Task: estimate the r2SCAN molecular dynamics result for one impact of a neutral 35 eV Ar atom on Cl-modified Si(100) (10.2 Cl nm⁻² added to the bare p(2×2) buckled-dimer reconstruction) (incident along the normal, aimed at a point 0.1 Å from the middle of the widest gap between the top atoms, on a line that passes 0.29 Å from Cl 1.1 Å below the top and 0.60 Å from Si 3.0 Å below the top, slab at 0 K, depths below the host's highest atom, negative above it) (remark: one trajectory, not a mean).
Answer: potential energy gain after 301.5 fs 16.30 eV and potential energy gain after 343.5 fs 16.20 eV

Task: estimate the r2SCAN molecular dynamics result for one impact of a neutral 5 eV H atom on Si3N4 (amorphous, rearranged, with NH2 and NH) (incident along the normal, aimed at a point 0.1 Å from the highest Si atom, on a line that passes 0.60 Å from H 0.7 Å above the top and 0.66 Å from N at the top, slab at 0 K, depths below the host's highest atom, negative above it) (remark: one trajectory, not a mean; a learned potential made the glass).
Answer: potential energy gain after 0.3 fs -0.01 eV, potential energy gain after 2.3 fs -0.01 eV, potential energy gain after 4.4 fs 0.06 eV, potential energy gain after 6.4 fs 0.65 eV, potential energy gain after 8.5 fs 2.14 eV and potential energy gain after 8.9 fs 2.21 eV

Task: estimate the r2SCAN molecular dynamics result for one impact of a neutral 25 eV Ar atom on initially bare TiN(100), after 5.6 exchanges per nm² of N for O (incident along the normal, on a line that passes 1.02 Å from O at the top and 1.35 Å from Ti 0.2 Å below the top, slab at 0 K, depths below the host's highest atom, negative above it) (remark: one trajectory, not a mean).
Answer: potential energy gain after 1.2 fs -0.03 eV, potential energy gain after 7.1 fs -0.05 eV, potential energy gain after 13 fs 0.12 eV, potential energy gain after 18.9 fs 1.53 eV, potential energy gain after 26.3 fs 8.10 eV and potential energy gain after 31.9 fs 12.15 eV

Q: What does r2SCAN molecular dynamics give for one impact of a neutral 25 eV Xe atom on Mo(110) without adsorbates (incident along the normal, on a line that passes 0.87 Å from Mo at the top and 0.84 Å from Mo 2.1 Å below the top, slab at 0 K, depths below the host's highest atom, negative above it) (remark: one trajectory, not a mean)?
A: The potential energy gain after 463.6 fs is 5.92 eV.

Q: What does r2SCAN molecular dynamics give for one impact of a neutral 25 eV Ar atom on hydroxylated monoclinic HfO2(-111), with 2.3 terminal OH, 2.3 bridging OH and 2.3 H2O per nm² (incident along the normal, aimed at a point 0.1 Å from the highest Hf atom, on a line that passes 1.78 Å from O 1.0 Å below the top and 0.10 Å from Hf 2.1 Å below the top, slab at 0 K, depths below the host's highest atom, negative above it) (remark: the total energy wasn't well conserved; one trajectory, not a mean)?
A: The potential energy gain after 1.2 fs is -0.03 eV, the potential energy gain after 7.1 fs is -0.03 eV, the potential energy gain after 13 fs is 0.17 eV, the potential energy gain after 18.9 fs is 1.33 eV, the potential energy gain after 26.2 fs is 10.95 eV and the potential energy gain after 30.3 fs is 20.11 eV.

Task: estimate the r2SCAN molecular dynamics result for the recoil ejection of N from the surface of (110)-oriented copper with 8.4 × 10¹⁴ nitrogen atoms/cm² added to its bare surface (kick along the outward normal to the N atom, which has 4 N-Cu bonds to the surface and is outermost, 0.72 nm² cell at 0 K, one trajectory after a recoil of 6.308 eV).
Answer: potential energy gain after 5.92 fs 0.97 eV, potential energy gain after 12.81 fs 2.87 eV, potential energy gain after 20.25 fs 4.23 eV, potential energy gain after 32.56 fs 4.81 eV, potential energy gain after 47.75 fs 5.16 eV and potential energy gain after 64.55 fs 5.47 eV

Q: What does r2SCAN molecular dynamics give for one impact of a neutral 25 eV Ar atom on (101) face of α-cristobalite SiO2 with 4.9 OCH3 per square nanometre (incident along the normal, aimed at a point 0.1 Å from the highest Si atom, on a line that passes 1.24 Å from H 1.9 Å above the top and 1.33 Å from C 0.8 Å above the top, slab at 0 K, depths below the host's highest atom, negative above it) (remark: the total energy wasn't well conserved; one trajectory, not a mean)?
A: The potential energy gain after 42.2 fs is 5.10 eV, the potential energy gain after 72.1 fs is 11.26 eV, the potential energy gain after 111.7 fs is 11.96 eV, the potential energy gain after 189.6 fs is 9.25 eV, the potential energy gain after 250 fs is 7.99 eV and the potential energy gain after 290.1 fs is 6.37 eV.